Calculated properties

GGA-PBEsol gives K1 O2 Rb5 Te1 (P4/mmm, tetragonal) a K0 of 17 GPa.

PET-OMAD-S (machine-learned potential) predicts that Mg1 Rh1 Sc1 Sn1 (F-43m, cubic) has a K0 of 99 GPa.

SevenNet-l3i5+D3(BJ) (machine-learned potential) predicts that Cd6 S2 Se1 Te3 (P1, triclinic) has a K0 of 47 GPa.

GGA-PBEsol gives Sn3SiS8 (P-4) a K0 of 16 GPa.

DFT-LDA predicts that Te2AsPSe (C2/m) has a K0 of 43 GPa.

GGA-PBEsol gives Al7 Sr2 Zn1 (P-4m2, tetragonal) a K0 of 58 GPa.

PET-MAD-S 1.6 (machine-learned potential) predicts that LiYSeTe (P3m1) has a K0 of 35 GPa.

MACE-MPA-0 (machine-learned potential) gives K2 Mg2 S4 Sr1 (C2/m, monoclinic) a K0 of 22 GPa.